Calculated properties

At the r²SCAN+D3(BJ) level, a neutral Zn vacancy in ZnTe (space group R-3m) (28-atom cell, Te-rich) shows an energy of formation of 1.06 eV. At the DFT-r2SCAN level, a neutral Si vacancy (next to 3 Mo, 6 Si, 2 Ti and 1 Zr) in ordered Zr$_{0.5}$Ti$_{0.5}$MoSi$_{2}$ (space group Pmm2) (relative to the pure elements, supercell of 32 atoms) shows an energy of formation of 2.37 eV. At the DFT-HSE06 level, a neutral Ta vacancy in TaTi$_{4}$Ge$_{3}$ (space group I4/mcm) (relative to the pure elements, supercell of 32 atoms) (remark: doubtful: it includes the strain energy of another functional's geometry) shows an energy of formation of 2.10 eV. At the MACE-MPA-0 (machine-learned potential) level, a neutral Zn interstitial in Mg2CdZn5O8 (space group P3m1) (48-atom cell, from the pure elements) shows an energy of formation of 1.54 eV. According to DFT-r2SCAN, a neutral N vacancy (site 1 of 8) in ordered In$_{0.25}$Ga$_{0.375}$Al$_{0.375}$N (space group Cm) (relative to the pure elements, supercell of 32 atoms) has an energy of formation of 4.16 eV. At the PET-OMat-S (machine-learned potential) level, a neutral S vacancy (site 3 of 4) in Pb$_{5}$Mg$_{2}$S$_{7}$ (space group C2/m) (relative to the pure elements, supercell of 42 atoms) shows an energy of formation of 1.97 eV. At the DFT-r2SCAN level, a neutral K vacancy in RhNaK$_{2}$H$_{6}$ (space group P-3m1) (relative to the pure elements, supercell of 30 atoms) shows an energy of formation of 3.65 eV. According to DFT-PBEsol, a neutral O vacancy (site 5 of 5) in HfSc$_{2}$SiO$_{7}$ (space group Cm) (relative to the pure elements, supercell of 44 atoms) has an energy of formation of 6.40 eV. According to DFT (LDA), a neutral O vacancy (5-fold site) in Li2BaMnV2O8 (space group P-3) (42-atom cell, from the pure elements) (remark: doubtful: it includes the strain energy of another functional's geometry) has an energy of formation of 5.84 eV. At the DFT-HSE06 level, a neutral Au vacancy in ordered Ba$_{0.5}$Ca$_{0.5}$AuSb (space group P-3m1) (relative to the pure elements, supercell of 24 atoms) (remark: doubtful: it includes the strain energy of another functional's geometry) shows an energy of formation of 0.77 eV. At the PET-MAD-S 1.6 (machine-learned potential) level, a neutral Ge vacancy (site 1 of 3) in SnGe$_{3}$Si$_{10}$ (space group Cm) (relative to the pure elements, supercell of 28 atoms) shows an energy of formation of 3.74 eV. At the DFT (LDA) level, a neutral Te vacancy (site 1 of 2) in Sb$_{3}$Te$_{2}$S (space group P-3m1) (relative to the pure elements, supercell of 48 atoms) (remark: doubtful: it includes the strain energy of another functional's geometry) shows an energy of formation of 2.09 eV. According to PET-OMat-S (machine-learned potential), a neutral Sc-on-Au antisite (next to 3 Au, 12 Ni and 1 Sc) in Au$_{3}$Ni$_{8}$Sc (space group R3m) (relative to the pure elements, supercell of 36 atoms) has an energy of formation of -2.37 eV. At the DFT-PBEsol level, a neutral Ge vacancy (site 5 of 8) in ordered Ge$_{0.8}$Si$_{0.2}$ (space group Cm) (Ge-rich case, periodic cell with 50 atoms) shows an energy of formation of 2.65 eV. At the DFT-PBEsol level, a neutral native Pt interstitial in PdPt$_{3}$Ca$_{2}$Si$_{4}$ (space group C222) (relative to the pure elements, supercell of 30 atoms) (remark: doubtful) shows an energy of formation of 1.15 eV. According to DFT-HSE06, a neutral Mg vacancy (site 2 of 2) in Mg3MoN4 (space group C2/m) (48-atom cell, from the pure elements) (remark: doubtful: it includes the strain energy of another functional's geometry) has an energy of formation of 6.85 eV. At the DFT-HSE06 level, a neutral native Cs interstitial in MoKCs$_{2}$F$_{6}$ (space group Fm-3m) (relative to the pure elements, supercell of 30 atoms) (remark: doubtful: it includes the strain energy of another functional's geometry) shows an energy of formation of 5.32 eV. At the DFT (LDA) level, a neutral In vacancy (site 1 of 6) in GaIn$_{6}$P$_{4}$As$_{3}$ (space group P1) (relative to the pure elements, supercell of 28 atoms) (remark: doubtful: it includes the strain energy of another functional's geometry) shows an energy of formation of 3.48 eV. At the DFT-PBEsol level, a neutral O interstitial in GaNbMg$_{14}$ (space group P-6m2) (relative to the pure elements, supercell of 32 atoms) shows an energy of formation of -4.46 eV. According to DFT-PBEsol, a neutral Zn vacancy (site 3 of 3) in ordered Mg$_{0.25}$Zn$_{0.75}$Cu (space group P4/mmm) (relative to the pure elements, supercell of 32 atoms) has an energy of formation of 1.32 eV. At the DFT-PBEsol level, a neutral Pt vacancy (next to 6 Al, 2 Pt, 2 Ta and 2 Ti) in TiTaPt2Al4 (space group Pmm2) (32-atom cell, from the pure elements) shows an energy of formation of 2.93 eV. According to r²SCAN+SOC, a neutral Pt vacancy in Cu$_{4}$PtLa (space group F-43m) (relative to the pure elements, supercell of 24 atoms) has an energy of formation of 1.92 eV. According to SevenNet-0+D3(BJ) (machine-learned potential), a neutral F vacancy in CsNaPbF6 (space group P312) (27-atom cell, from the pure elements) has an energy of formation of 2.58 eV. At the r²SCAN+SOC level, a neutral Al vacancy (next to 2 N) in Al$_{3}$Ga$_{3}$NAs$_{5}$ (space group Pm) (relative to the pure elements, supercell of 24 atoms) (remark: doubtful: it includes the strain energy of another functional's geometry) shows an energy of formation of 3.24 eV.